Simulation summary

InGaZnO4 with an amorphous structure, O atom (bonded to 2 In and 1 Zn at 1.91 to 2.10 Å), pristine, quenched model 1 by DFT-r2SCAN (remark: such values missed their lab check; a learned potential made the glass) => ¹⁷O quadrupolar coupling constant C_Q 5.50 MHz, quadrupolar asymmetry 0.47
In2O3 with an amorphous structure, O atom (neighbours In at 2.07 Å (which has 5 O), In at 2.10 Å (5 O), In at 2.15 Å (7 O), In at 2.31 Å (5 O); 2.66 Å from the defect) at interstitial H (charge -1; as H on metal; nearest metals In at 1.9 Å, In at 2.0 Å, In at 2.8 Å, In at 2.8 Å and In at 3.1 Å) by HSE06 on r²SCAN geometries (remark: such values missed their lab check; a learned potential made the glass; usually not the lowest form at this charge; includes a lasting rearrangement of the glass) => ¹⁷O quadrupolar coupling constant C_Q -2.50 MHz, quadrupolar asymmetry 0.87
amorphous indium gallium zinc oxide with an atomic ratio of In:Ga:Zn = 4:2:3, O atom (bonded to 2 In and 1 Ga; 3.39 Å from the defect) at an O vacancy (charge 0; the missing O was bonded to 1 In and 2 Ga; nearest metals Ga at 1.5 Å, In at 1.7 Å, Ga at 2.9 Å, In at 3.0 Å and Zn at 3.2 Å) by HSE06 on r²SCAN geometries (remark: such values missed their lab check; a learned potential made the glass) => ¹⁷O quadrupolar coupling constant C_Q 4.63 MHz
amorphous indium gallium zinc oxide with an atomic ratio of In:Ga:Zn = 1:3:2, O atom (bonded to 1 In, 1 Ga and 1 Zn; 2.75 Å from the defect) at an O vacancy holding two H (charge +2; as one H on metal and a hydroxyl; the missing O was bonded to 2 Ga and 1 Zn; nearest metals Ga at 1.9 Å, Ga at 2.0 Å, Zn at 2.9 Å, Ga at 3.3 Å and Ga at 3.3 Å) by LAK on r²SCAN geometries (remark: such values missed their lab check; a learned potential made the glass) => ¹⁷O quadrupolar coupling constant C_Q 4.67 MHz
amorphous In-Ga-Zn oxide (In:Ga:Zn = 4:1:1), O atom (bonded to 3 In and 1 Ga; 3.37 Å from the defect) at interstitial H (charge -1; as a hydroxyl; nearest metals In at 2.4 Å, Zn at 2.6 Å, In at 2.8 Å, In at 2.8 Å and In at 3.1 Å) by DFT-r2SCAN (remark: such values missed their lab check; a learned potential made the glass; metals trap two of the electrons, and in HSE06 such forms are almost never as stable as charge +1; includes a lasting rearrangement of the glass) => ¹⁷O quadrupolar coupling constant C_Q 1.82 MHz, quadrupolar asymmetry 0.60
amorphous indium gallium zinc oxide with an atomic ratio of In:Ga:Zn = 1:1:4, O atom (bonded to 4 Zn; 2.95 Å from the defect) at interstitial H (charge +1; as a hydroxyl; nearest metals Ga at 2.5 Å, Zn at 2.5 Å, Zn at 2.6 Å, Zn at 2.7 Å and In at 2.8 Å) by DFT-r2SCAN (remark: such values missed their lab check; a learned potential made the glass) => ¹⁷O quadrupolar coupling constant C_Q 2.87 MHz, quadrupolar asymmetry 0.08
amorphous Ga-Zn-O with Ga:Zn = 5:1, O atom (neighbours Ga at 1.83 Å (which has 5 O), Ga at 1.90 Å (4 O), Zn at 1.99 Å (4 O); 1.79 Å from the defect) at an O vacancy holding one H (charge -1; as H on metal; the missing O was bonded to 2 Ga and 2 Zn; nearest metals Ga at 1.4 Å, Ga at 1.7 Å, Ga at 2.1 Å, Ga at 3.0 Å and Ga at 3.6 Å) by DFT-r2SCAN (remark: such values missed their lab check; a learned potential made the glass; metals trap two of the electrons, and in HSE06 such forms are almost never as stable as charge +1) => ¹⁷O quadrupolar coupling constant C_Q 4.79 MHz, quadrupolar asymmetry 0.34
amorphous In-Zn-O with In:Zn = 1:3, O atom (bonded to 2 In and 1 Zn; to 2 In and 2 Zn without the defect; 3.44 Å from the defect) at interstitial H (charge -1; as a hydroxyl; nearest metals Zn at 2.2 Å, Zn at 2.4 Å, Zn at 2.4 Å, In at 2.6 Å and Zn at 2.7 Å) by HSE06 on r²SCAN geometries (remark: such values missed their lab check; a learned potential made the glass; it may ionize in a larger cell; metals trap two of the electrons, and in HSE06 such forms are almost never as stable as charge +1; includes a lasting rearrangement of the glass; the sign means little, as η is near 1) => ¹⁷O quadrupolar coupling constant C_Q -1.09 MHz